Computed values

AgGaS2 (R-3m)
functional: r²SCAN
heat of formation: -0.50 eV per atom
measured: AgGaS2 (I-42d): formation enthalpy -302.8 kJ/mol (298 K, EMF)

Mg₂Pb₂SnS₅ (R3m)
functional: r2SCANh
theoretical min. direct gap: 1.462 eV

Ca3ZnAl3Ge2 (P-62m)
functional: PET-OMat-S (machine-learned potential)
G_VRH: 40.48 GPa
E_Hill: 97.33 GPa
elastic constant C11: 99.30 GPa
elastic constant C12: 34.05 GPa
elastic constant C13: 27.93 GPa
elastic constant C33: 111.9 GPa

Au (R-3m)
functional: EAM (force field)
E − E_fcc: 6.36 meV per atom

In2AlP2As (Cm), at 0.5 GPa
functional: HSE
wavenumber of the lowest-lying optical phonon at the Brillouin zone centre (negative if imaginary): 48.24 1/cm

Ba₂Al₃NiGe₄ (C222)
functional: GGA-PBEsol
average volume per atom: 21.2 Å³/atom

B₄P₂AsSb (P-4m2)
functional: PET-MAD-S 1.6 (machine-learned potential)
wavenumber of the lowest-lying optical phonon at the Brillouin zone centre (negative if imaginary): 129.7 1/cm

Rb4KH5 (R-3m), -1% biaxial strain in the (0001) plane
functional: PET-OMat-S (machine-learned potential)
energy relative to the unstrained structure: 0.429 meV per atom
half-trace of the in-plane stress tensor (compression negative): -0.262 GPa

K₂ThCu₂S₄ (C2/m), biaxially strained by +1.5% in the (100) plane
functional: GGA-PBEsol
remark: doubtful
low-frequency dielectric constant: 12.1

RbLiCaTe2 (I-4m2)
functional: r²SCAN
average volume per atom: 37.3 Å³/atom

Ca₃TaN₃ (Cmcm)
functional: r²SCAN
unit-cell parameter a: 8.743 Å
b lattice parameter: 10.64 Å
unit cell dimension c: 5.138 Å
crystal density: 4.771 g/cc
nearest-neighbor distance averaged over all atoms: 2.158 Å

AgI₃ (R-3m)
functional: DFT-LDA
heat of formation: -0.44 eV per atom

LaAlSn2 (P-3m1)
functional: PET-MAD-S 1.6 (machine-learned potential)
B0: 60 GPa

CdSiN₂ (I-42d), biaxially strained by -1.5% in the (001) plane
functional: vdW-DF2
energy relative to the unstrained structure: 3.796 meV per atom
half-trace of the in-plane stress tensor (compression negative): -3.195 GPa

PbCdSe₂ (R-3m), +2% strain along [0001], no Poisson relaxation
functional: GGA-PBEsol
energy relative to the unstrained structure: 2.435 meV per atom
uniaxial stress σ (positive in tension): 1.692 GPa

Ti5In (P-62m), +1% biaxial strain in the (0001) plane
functional: MGGAC
mean density of states in a window of roughly ±0.2 eV centred on EF: 0.726 states/eV per atom

CaAl₂Ga₄ (I4/mmm)
functional: BEEF-vdW
heat of formation: -0.14 eV per atom

Ti₂PtPdGa₂ (P-6m2), pressurized to 12 GPa
functional: r²SCAN
wavenumber of the lowest-lying optical phonon at the Brillouin zone centre (negative if imaginary): 80.60 1/cm

Pb₂SrS₃ (P-3m1)
functional: DFT-LDA
theoretical Eg: 0.91 eV

MgAuZn₂ (I4/mmm)
functional: optB86b-vdW
average volume per atom: 15.9 Å³/atom

Zr₂AuAg (P4mm)
functional: WC
mean density of states in a window of roughly ±0.2 eV centred on EF: 0.537 states/eV per atom
mean carrier speed at the Fermi energy: 4.952 10⁵ m/s

MgYZn₄ (P6/mmm)
functional: WC
mean density of states in a window of roughly ±0.2 eV centred on EF: 0.513 states/eV per atom

Mg₃CdTeS₃ (R3m), -1% uniaxial strain parallel to [11-20]
functional: r²SCAN
remark: without LO-TO splitting
maximum zone-center phonon frequency (no LO-TO splitting): 322 1/cm

SrThCl₆ (R-3), +2.25% [11-20]/[0001] shear strain
functional: r²SCAN
energy relative to the unstrained structure: 0.571 meV per atom
shear stress component: 0.248 GPa